{"compound": "Li4SnSiP4", "space_group": "Amm2, #38", "method": "SevenNet-l3i5 (machine-learned potential)", "remark": "doubtful: it relaxed to a cell whose proportions differ from the given one's by over 8%", "minimum optical phonon frequency ω_min at the Γ point (imaginary modes negative) [cm-1]": -71.50}
{"compound": "Li2TiMoO6", "space_group": "R-3, #148", "method": "SevenNet-l3i5 (machine-learned potential)", "minimum optical phonon frequency ω_min at the Γ point (imaginary modes negative) [cm-1]": -198.5}
{"compound": "rock-salt scandium bismuthide", "system": "-0.5% uniaxial strain along [111]", "method": "DFT-PBE", "minimum optical phonon frequency ω_min at the Γ point (imaginary modes negative) [cm-1]": 180.5}
{"compound": "NiCu2", "space_group": "I4/mmm", "method": "PET-MAD-S 1.6 (machine-learned potential)", "minimum optical phonon frequency ω_min at the Γ point (imaginary modes negative) [cm-1]": 156.9}
{"compound": "LiAg2", "space_group": "P2/m, #10", "method": "DFT (LDA)", "minimum optical phonon frequency ω_min at the Γ point (imaginary modes negative) [cm-1]": 53.09}
{"compound": "KMgSb", "space_group": "P4/nmm", "system": "on the lattice of KMgBi", "method": "DFT-r2SCAN", "minimum optical phonon frequency ω_min at the Γ point (imaginary modes negative) [cm-1]": 77.66}
{"compound": "ScInN2", "space_group": "P3m1", "method": "DFT-PBEsol", "minimum optical phonon frequency ω_min at the Γ point (imaginary modes negative) [cm-1]": 121.8, "mean high-frequency relative permittivity": 6.943}
{"compound": "PbHgS2", "space_group": "R3m, #160", "method": "PBE+D3", "minimum optical phonon frequency ω_min at the Γ point (imaginary modes negative) [cm-1]": 36.07}
{"compound": "W4Se5Te3", "space_group": "Cm, #8", "method": "MACE-MPA-0+D3(BJ) (machine-learned potential)", "minimum optical phonon frequency ω_min at the Γ point (imaginary modes negative) [cm-1]": 21.73}
{"compound": "Hf3ZrO8", "space_group": "P-42m", "system": "+2% biaxial strain in the (001) plane", "method": "DFT-PBEsol", "remark": "doubtful", "minimum optical phonon frequency ω_min at the Γ point (imaginary modes negative) [cm-1]": 15.11}
{"compound": "HfZr2Se6", "space_group": "Immm", "method": "MACE-MPA-0 (machine-learned potential)", "remark": "doubtful: it relaxed to a cell whose proportions differ from the given one's by over 8%", "minimum optical phonon frequency ω_min at the Γ point (imaginary modes negative) [cm-1]": 55.52}
{"compound": "WMoS2Se2", "space_group": "P-6m2, #187", "system": "+1.5% biaxial strain in the (0001) plane", "method": "PET-OMat-S+D3(BJ) (machine-learned potential)", "minimum optical phonon frequency ω_min at the Γ point (imaginary modes negative) [cm-1]": 27.15}